Hf-Nb-Mn compound Hf₆Nb₂Mn₁₁ (space group R3̄m, no. 166)
functional: r²SCAN
energy of formation: -0.13 eV/atom

Mn-Pd-Ga compound MnPdGa₄ (space group P4₂/mmc, no. 131)
functional: r²SCAN
energy of formation: -0.28 eV/atom